First-principles data

r2SCAN with spin–orbit coupling predicts that C15H13ClN2O2S in P-1 has a valence spin splitting of 0.00 meV, a valence spin splitting coefficient α of 0.00 eV Å, a conduction spin splitting of 0.00 meV and a conduction spin splitting coefficient α of 0.00 eV Å. r2SCAN with spin–orbit coupling predicts that LiTl2InCl6 in Fm-3m has a valence spin splitting of 0.00 meV, a valence spin splitting coefficient α of 0.00 eV Å, a conduction spin splitting of 0.00 meV and a conduction spin splitting coefficient α of 0.00 eV Å. r2SCAN with spin–orbit coupling predicts that KGa2Cl7 in Pna2_1 has a valence spin splitting of 0.00 meV and a conduction spin splitting of 0.00 meV. r2SCAN with spin–orbit coupling predicts that K2NiF4-type Ba2PbO4 has a valence spin splitting of 0.00 meV, a valence spin splitting coefficient α of 0.00 eV Å, a conduction spin splitting of 0.00 meV and a conduction spin splitting coefficient α of 0.00 eV Å. r2SCAN with spin–orbit coupling gives Li4Ge in P213 a valence spin splitting of 7 meV and a conduction spin splitting of 9 meV. r2SCAN with spin–orbit coupling predicts that Tl3BSe3 in P2_1/m has a valence spin splitting of 0.00 meV, a valence spin splitting coefficient α of 0.00 eV Å, a conduction spin splitting of 0.00 meV and a conduction spin splitting coefficient α of 0.00 eV Å. r2SCAN with spin–orbit coupling predicts that WMoSe2S2 in P-3m1 has a valence spin splitting of 0.00 meV, a valence spin splitting coefficient α of 0.00 eV Å, a conduction spin splitting of 0.00 meV and a conduction spin splitting coefficient α of 0.00 eV Å. r2SCAN with spin–orbit coupling gives FrSb2S4 in P-1 a valence spin splitting of 0.00 meV, a valence spin splitting coefficient α of 0.00 eV Å, a conduction spin splitting of 0.00 meV and a conduction spin splitting coefficient α of 0.00 eV Å. r2SCAN with spin–orbit coupling gives La2Ti4O11 in C2/c a valence spin splitting of 0.00 meV, a valence spin splitting coefficient α of 0.00 eV Å, a conduction spin splitting of 0.00 meV and a conduction spin splitting coefficient α of 0.00 eV Å. r2SCAN with spin–orbit coupling gives AcCoH6 in R-3m a valence spin splitting of 0.00 meV, a valence spin splitting coefficient α of 0.00 eV Å, a conduction spin splitting of 0.00 meV and a conduction spin splitting coefficient α of 0.00 eV Å. r2SCAN with spin–orbit coupling predicts that Fr2SnAt2Cl2 in I4/mmm has a valence spin splitting of 0.00 meV, a valence spin splitting coefficient α of 0.00 eV Å, a conduction spin splitting of 0.00 meV and a conduction spin splitting coefficient α of 0.00 eV Å. r2SCAN with spin–orbit coupling predicts that Rb2AgBaCl5 in Cmc2_1 has a valence spin splitting of 0.00 meV, a valence spin splitting coefficient α of 0.12 eV Å and a conduction spin splitting of 0.00 meV. r2SCAN with spin–orbit coupling predicts that Bi2Si2O7 in C2/m has a valence spin splitting of 0.00 meV, a valence spin splitting coefficient α of 0.00 eV Å, a conduction spin splitting of 0.00 meV and a conduction spin splitting coefficient α of 0.00 eV Å. r2SCAN with spin–orbit coupling gives Tl2Pb2US6 in C2/m a valence spin splitting of 0.00 meV, a valence spin splitting coefficient α of 0.00 eV Å, a conduction spin splitting of 0.00 meV and a conduction spin splitting coefficient α of 0.00 eV Å. r2SCAN with spin–orbit coupling predicts that K2Ga2As2O in C2/m has a valence spin splitting of 0.00 meV, a valence spin splitting coefficient α of 0.00 eV Å, a conduction spin splitting of 0.00 meV and a conduction spin splitting coefficient α of 0.00 eV Å. r2SCAN with spin–orbit coupling gives Al2GeS in I-42d a valence spin splitting of 12 meV and a conduction spin splitting of 0.00 meV.